pair of neutral B and Zr atoms in vacuum, lowest potential curve found, separated-atom asymptote set to zero / scalar-relativistic PBE0 (remark: not checked against measurements) / pair interaction energy at an interatomic distance of 1.5 Å: 0.197 eV / pair interaction energy at an interatomic distance of 1.6 Å: -1.198 eV / pair interaction energy at an interatomic distance of 1.8 Å: -2.402 eV
pair of neutral Y and Hf atoms in vacuum, lowest potential curve found, separated-atom asymptote set to zero / scalar-relativistic LDA (remark: not checked against measurements) / pair interaction energy at an interatomic distance of 0.35 Å: 9471.2 eV / pair interaction energy at an interatomic distance of 0.4 Å: 6485.3 eV / pair interaction energy at an interatomic distance of 0.45 Å: 4568.3 eV / pair interaction energy at an interatomic distance of 0.5 Å: 3249.7 eV / pair interaction energy at an interatomic distance of 0.6 Å: 1692.5 eV / pair interaction energy at an interatomic distance of 0.7 Å: 954.1 eV
pair of neutral Na and Os atoms in vacuum, lowest potential curve found, separated-atom asymptote set to zero / scalar-relativistic LDA (remark: not checked against measurements) / pair interaction energy at an interatomic distance of 0.6 Å: 662.5 eV / pair interaction energy at an interatomic distance of 0.7 Å: 382.8 eV / pair interaction energy at an interatomic distance of 0.8 Å: 234.2 eV
pair of neutral Fe atoms in vacuum, lowest potential curve found, separated-atom asymptote set to zero / scalar-relativistic ωB97M-V (remark: not checked against measurements) / pair interaction energy at an interatomic distance of 1.2 Å: 19.10 eV / pair interaction energy at an interatomic distance of 1.3 Å: 11.61 eV / pair interaction energy at an interatomic distance of 1.4 Å: 7.764 eV / pair interaction energy at an interatomic distance of 1.5 Å: 5.185 eV / pair interaction energy at an interatomic distance of 1.6 Å: 3.406 eV / pair interaction energy at an interatomic distance of 1.8 Å: 1.390 eV
pair of neutral V and Re atoms in vacuum, lowest potential curve found, separated-atom asymptote set to zero / scalar-relativistic ωB97M-V (remark: not checked against measurements; lacks spin-orbit coupling, which matters here) / pair interaction energy at an interatomic distance of 1.6 Å: 1.004 eV / pair interaction energy at an interatomic distance of 1.8 Å: -1.093 eV
pair of neutral As and W atoms in vacuum, lowest potential curve found, separated-atom asymptote set to zero / scalar-relativistic CCSD(T) (remark: not checked against measurements; lacks spin-orbit coupling, which matters here) / pair interaction energy at an interatomic distance of 1.8 Å: 0.776 eV / pair interaction energy at an interatomic distance of 2 Å: -2.577 eV / pair interaction energy at an interatomic distance of 2.2 Å: -3.370 eV
pair of neutral Rh and Pb atoms in vacuum, lowest potential curve found, separated-atom asymptote set to zero / scalar-relativistic r2SCAN (remark: not checked against measurements; lacks spin-orbit coupling, which matters here) / pair interaction energy at an interatomic distance of 1.8 Å: 6.315 eV / pair interaction energy at an interatomic distance of 2 Å: 0.254 eV / pair interaction energy at an interatomic distance of 2.2 Å: -1.982 eV / pair interaction energy at an interatomic distance of 2.4 Å: -2.565 eV
pair of neutral Ru and Ag atoms in vacuum, lowest potential curve found, separated-atom asymptote set to zero / scalar-relativistic Hartree-Fock (remark: not checked against measurements) / pair interaction energy at an interatomic distance of 0.8 Å: 570.2 eV / pair interaction energy at an interatomic distance of 0.9 Å: 340.1 eV / pair interaction energy at an interatomic distance of 1 Å: 210.7 eV / pair interaction energy at an interatomic distance of 1.1 Å: 135.2 eV / pair interaction energy at an interatomic distance of 1.2 Å: 89.39 eV / pair interaction energy at an interatomic distance of 1.3 Å: 59.82 eV
pair of neutral Be and La atoms in vacuum, lowest potential curve found, separated-atom asymptote set to zero / scalar-relativistic PBE0 (remark: not checked against measurements) / pair interaction energy at an interatomic distance of 0.125 Å: 10278.5 eV / pair interaction energy at an interatomic distance of 0.15 Å: 7496.0 eV / pair interaction energy at an interatomic distance of 0.2 Å: 4363.0 eV / pair interaction energy at an interatomic distance of 0.25 Å: 2714.5 eV / pair interaction energy at an interatomic distance of 0.3 Å: 1789.0 eV / pair interaction energy at an interatomic distance of 0.35 Å: 1243.8 eV
pair of neutral As and I atoms in vacuum, lowest potential curve found, separated-atom asymptote set to zero / scalar-relativistic MP2 (remark: not checked against measurements) / pair interaction energy at an interatomic distance of 0.8 Å: 522.1 eV / pair interaction energy at an interatomic distance of 0.9 Å: 320.9 eV / pair interaction energy at an interatomic distance of 1 Å: 203.3 eV / pair interaction energy at an interatomic distance of 1.1 Å: 133.0 eV / pair interaction energy at an interatomic distance of 1.2 Å: 88.80 eV / pair interaction energy at an interatomic distance of 1.3 Å: 59.69 eV
pair of neutral Ca and Sr atoms in vacuum, lowest potential curve found, separated-atom asymptote set to zero / scalar-relativistic PBE0 (remark: not checked against measurements) / pair interaction energy at an interatomic distance of 1.2 Å: 68.08 eV / pair interaction energy at an interatomic distance of 1.3 Å: 48.16 eV / pair interaction energy at an interatomic distance of 1.4 Å: 34.51 eV / pair interaction energy at an interatomic distance of 1.5 Å: 24.87 eV / pair interaction energy at an interatomic distance of 1.6 Å: 18.11 eV / pair interaction energy at an interatomic distance of 1.8 Å: 9.933 eV
pair of neutral Ti and Se atoms in vacuum, lowest potential curve found, separated-atom asymptote set to zero / scalar-relativistic r2SCAN (remark: not checked against measurements) / pair interaction energy at an interatomic distance of 0.25 Å: 8066.4 eV / pair interaction energy at an interatomic distance of 0.3 Å: 5253.7 eV / pair interaction energy at an interatomic distance of 0.35 Å: 3627.1 eV / pair interaction energy at an interatomic distance of 0.4 Å: 2561.8 eV / pair interaction energy at an interatomic distance of 0.45 Å: 1786.4 eV / pair interaction energy at an interatomic distance of 0.5 Å: 1279.0 eV
pair of neutral Mn and Sn atoms in vacuum, lowest potential curve found, separated-atom asymptote set to zero / scalar-relativistic Hartree-Fock (remark: not checked against measurements) / pair interaction energy at an interatomic distance of 0.3 Å: 8003.3 eV / pair interaction energy at an interatomic distance of 0.35 Å: 5397.9 eV / pair interaction energy at an interatomic distance of 0.4 Å: 3778.0 eV / pair interaction energy at an interatomic distance of 0.45 Å: 2734.5 eV / pair interaction energy at an interatomic distance of 0.5 Å: 2010.4 eV / pair interaction energy at an interatomic distance of 0.6 Å: 1079.8 eV
pair of neutral N and Si atoms in vacuum, lowest potential curve found, separated-atom asymptote set to zero / scalar-relativistic CCSD(T) (remark: not checked against measurements; the basis may hold a barely bound electron too tightly) / pair interaction energy at an interatomic distance of 0.15 Å: 3889.1 eV
pair of neutral F and Cl atoms in vacuum, lowest potential curve found, separated-atom asymptote set to zero / scalar-relativistic r2SCAN (remark: not checked against measurements) / pair interaction energy at an interatomic distance of 0.8 Å: 73.43 eV / pair interaction energy at an interatomic distance of 0.9 Å: 39.69 eV / pair interaction energy at an interatomic distance of 1 Å: 20.72 eV / pair interaction energy at an interatomic distance of 1.1 Å: 9.929 eV / pair interaction energy at an interatomic distance of 1.2 Å: 3.791 eV / pair interaction energy at an interatomic distance of 1.3 Å: 0.352 eV
pair of neutral Be and Nb atoms in vacuum, lowest potential curve found, separated-atom asymptote set to zero / scalar-relativistic MP2 (remark: not checked against measurements) / pair interaction energy at an interatomic distance of 1.4 Å: 5.936 eV / pair interaction energy at an interatomic distance of 1.5 Å: 4.014 eV / pair interaction energy at an interatomic distance of 1.6 Å: 2.794 eV / pair interaction energy at an interatomic distance of 1.8 Å: 0.731 eV / pair interaction energy at an interatomic distance of 2 Å: -0.349 eV / pair interaction energy at an interatomic distance of 2.2 Å: -0.843 eV
pair of neutral Zr and I atoms in vacuum, lowest potential curve found, separated-atom asymptote set to zero / scalar-relativistic MP2 (remark: not checked against measurements) / pair interaction energy at an interatomic distance of 0.8 Å: 622.2 eV / pair interaction energy at an interatomic distance of 0.9 Å: 395.3 eV / pair interaction energy at an interatomic distance of 1 Å: 262.4 eV / pair interaction energy at an interatomic distance of 1.1 Å: 178.4 eV / pair interaction energy at an interatomic distance of 1.2 Å: 122.4 eV / pair interaction energy at an interatomic distance of 1.4 Å: 57.93 eV
pair of neutral He and Hf atoms in vacuum, lowest potential curve found, separated-atom asymptote set to zero / scalar-relativistic LDA (remark: not checked against measurements; lacks spin-orbit coupling, which matters here) / pair interaction energy at an interatomic distance of 1.2 Å: 8.067 eV / pair interaction energy at an interatomic distance of 1.3 Å: 4.924 eV / pair interaction energy at an interatomic distance of 1.4 Å: 2.942 eV / pair interaction energy at an interatomic distance of 1.5 Å: 1.722 eV / pair interaction energy at an interatomic distance of 1.6 Å: 0.994 eV / pair interaction energy at an interatomic distance of 1.8 Å: 0.342 eV
pair of neutral Cr and Xe atoms in vacuum, lowest potential curve found, separated-atom asymptote set to zero / scalar-relativistic Hartree-Fock (remark: not checked against measurements) / pair interaction energy at an interatomic distance of 0.3 Å: 8169.8 eV / pair interaction energy at an interatomic distance of 0.35 Å: 5532.3 eV / pair interaction energy at an interatomic distance of 0.4 Å: 3901.4 eV / pair interaction energy at an interatomic distance of 0.45 Å: 2827.9 eV / pair interaction energy at an interatomic distance of 0.5 Å: 2056.1 eV / pair interaction energy at an interatomic distance of 0.6 Å: 1120.2 eV
pair of neutral Cr and Cu atoms in vacuum, lowest potential curve found, separated-atom asymptote set to zero / scalar-relativistic r2SCAN (remark: not checked against measurements) / pair interaction energy at an interatomic distance of 2 Å: -0.923 eV / pair interaction energy at an interatomic distance of 2.2 Å: -1.438 eV
pair of neutral K and Xe atoms in vacuum, lowest potential curve found, separated-atom asymptote set to zero / scalar-relativistic CCSD(T) (remark: not checked against measurements) / pair interaction energy at an interatomic distance of 1.5 Å: 38.94 eV / pair interaction energy at an interatomic distance of 1.6 Å: 29.18 eV / pair interaction energy at an interatomic distance of 1.8 Å: 16.36 eV / pair interaction energy at an interatomic distance of 2 Å: 9.061 eV / pair interaction energy at an interatomic distance of 2.2 Å: 4.938 eV / pair interaction energy at an interatomic distance of 2.4 Å: 2.654 eV
pair of neutral Kr and Cs atoms in vacuum, lowest potential curve found, separated-atom asymptote set to zero / scalar-relativistic LDA (remark: not checked against measurements) / pair interaction energy at an interatomic distance of 3.5 Å: -0.024 eV / pair interaction energy at an interatomic distance of 3.75 Å: -0.045 eV
pair of neutral N and S atoms in vacuum, lowest potential curve found, separated-atom asymptote set to zero / scalar-relativistic PBE0 (remark: not checked against measurements) / pair interaction energy at an interatomic distance of 0.1 Å: 8463.1 eV / pair interaction energy at an interatomic distance of 0.125 Å: 5949.8 eV / pair interaction energy at an interatomic distance of 0.15 Å: 4406.9 eV / pair interaction energy at an interatomic distance of 0.2 Å: 2662.1 eV / pair interaction energy at an interatomic distance of 0.25 Å: 1713.8 eV / pair interaction energy at an interatomic distance of 0.3 Å: 1142.2 eV
pair of neutral Ti and Tc atoms in vacuum, lowest potential curve found, separated-atom asymptote set to zero / scalar-relativistic PBE0 (remark: not checked against measurements) / pair interaction energy at an interatomic distance of 0.25 Å: 9781.0 eV / pair interaction energy at an interatomic distance of 0.3 Å: 6517.9 eV / pair interaction energy at an interatomic distance of 0.35 Å: 4366.1 eV / pair interaction energy at an interatomic distance of 0.4 Å: 3032.9 eV / pair interaction energy at an interatomic distance of 0.45 Å: 2180.1 eV / pair interaction energy at an interatomic distance of 0.5 Å: 1602.0 eV
pair of neutral Br and Hf atoms in vacuum, lowest potential curve found, separated-atom asymptote set to zero / scalar-relativistic PBE0 (remark: not checked against measurements; lacks spin-orbit coupling, which matters here) / pair interaction energy at an interatomic distance of 1.1 Å: 130.3 eV / pair interaction energy at an interatomic distance of 1.2 Å: 85.32 eV / pair interaction energy at an interatomic distance of 1.3 Å: 56.04 eV / pair interaction energy at an interatomic distance of 1.4 Å: 36.01 eV / pair interaction energy at an interatomic distance of 1.5 Å: 22.47 eV / pair interaction energy at an interatomic distance of 1.6 Å: 13.28 eV
pair of neutral Ba and Pb atoms in vacuum, lowest potential curve found, separated-atom asymptote set to zero / scalar-relativistic ωB97M-V (remark: not checked against measurements) / pair interaction energy at an interatomic distance of 0.4 Å: 9525.7 eV / pair interaction energy at an interatomic distance of 0.45 Å: 6708.9 eV / pair interaction energy at an interatomic distance of 0.5 Å: 4882.7 eV / pair interaction energy at an interatomic distance of 0.6 Å: 2713.1 eV / pair interaction energy at an interatomic distance of 0.7 Å: 1582.5 eV / pair interaction energy at an interatomic distance of 0.8 Å: 974.1 eV
pair of neutral Ge and W atoms in vacuum, lowest potential curve found, separated-atom asymptote set to zero / scalar-relativistic ωB97M-V (remark: not checked against measurements; lacks spin-orbit coupling, which matters here) / pair interaction energy at an interatomic distance of 1 Å: 178.1 eV / pair interaction energy at an interatomic distance of 1.1 Å: 112.8 eV / pair interaction energy at an interatomic distance of 1.2 Å: 71.95 eV / pair interaction energy at an interatomic distance of 1.3 Å: 45.85 eV / pair interaction energy at an interatomic distance of 1.4 Å: 28.90 eV / pair interaction energy at an interatomic distance of 1.5 Å: 17.66 eV
pair of neutral Na and Re atoms in vacuum, lowest potential curve found, separated-atom asymptote set to zero / scalar-relativistic r2SCAN (remark: not checked against measurements; lacks spin-orbit coupling, which matters here) / pair interaction energy at an interatomic distance of 1.5 Å: 12.77 eV / pair interaction energy at an interatomic distance of 1.6 Å: 8.970 eV / pair interaction energy at an interatomic distance of 1.8 Å: 4.445 eV / pair interaction energy at an interatomic distance of 2 Å: 1.995 eV / pair interaction energy at an interatomic distance of 2.2 Å: 0.694 eV / pair interaction energy at an interatomic distance of 2.4 Å: 0.027 eV
pair of neutral S and Se atoms in vacuum, lowest potential curve found, separated-atom asymptote set to zero / scalar-relativistic MP2 (remark: not checked against measurements) / pair interaction energy at an interatomic distance of 0.9 Å: 145.2 eV / pair interaction energy at an interatomic distance of 1 Å: 95.88 eV / pair interaction energy at an interatomic distance of 1.1 Å: 62.12 eV / pair interaction energy at an interatomic distance of 1.2 Å: 38.72 eV / pair interaction energy at an interatomic distance of 1.3 Å: 22.82 eV / pair interaction energy at an interatomic distance of 1.4 Å: 12.27 eV
pair of neutral As and Sn atoms in vacuum, lowest potential curve found, separated-atom asymptote set to zero / scalar-relativistic Hartree-Fock (remark: not checked against measurements) / pair interaction energy at an interatomic distance of 0.7 Å: 807.8 eV / pair interaction energy at an interatomic distance of 0.8 Å: 496.8 eV / pair interaction energy at an interatomic distance of 0.9 Å: 304.0 eV / pair interaction energy at an interatomic distance of 1 Å: 187.7 eV / pair interaction energy at an interatomic distance of 1.1 Å: 118.6 eV / pair interaction energy at an interatomic distance of 1.2 Å: 76.75 eV
pair of neutral Si and Kr atoms in vacuum, lowest potential curve found, separated-atom asymptote set to zero / scalar-relativistic CCSD(T) (remark: not checked against measurements) / pair interaction energy at an interatomic distance of 1.8 Å: 5.167 eV / pair interaction energy at an interatomic distance of 2 Å: 2.449 eV / pair interaction energy at an interatomic distance of 2.2 Å: 1.157 eV / pair interaction energy at an interatomic distance of 2.4 Å: 0.527 eV / pair interaction energy at an interatomic distance of 2.6 Å: 0.215 eV / pair interaction energy at an interatomic distance of 2.8 Å: 0.063 eV
pair of neutral O and Zn atoms in vacuum, lowest potential curve found, separated-atom asymptote set to zero / scalar-relativistic ωB97M-V (remark: not checked against measurements) / pair interaction energy at an interatomic distance of 0.125 Å: 11408.5 eV / pair interaction energy at an interatomic distance of 0.15 Å: 8211.7 eV / pair interaction energy at an interatomic distance of 0.2 Å: 4653.0 eV / pair interaction energy at an interatomic distance of 0.25 Å: 2908.5 eV / pair interaction energy at an interatomic distance of 0.3 Å: 1959.8 eV / pair interaction energy at an interatomic distance of 0.35 Å: 1352.8 eV